Calculated properties

According to r2SCAN, Sc5Sb4S in Immm, orthorhombic (-0.8% strain applied along the [010] axis) has an a-axis lattice constant of 4.051 angstrom, a unit cell dimension b of 5.751 angstrom, a lattice constant c of 20.48 angstrom, a calculated density of 5.177 g cm⁻³, an average nearest-neighbour interatomic distance of 2.836 angstrom and a minimum first-shell distance around Sb of 2.876 angstrom.
At the HSE06 level, Ti2RuNiSb2 in I-42d shows a ΔEf of -0.79 eV atom⁻¹.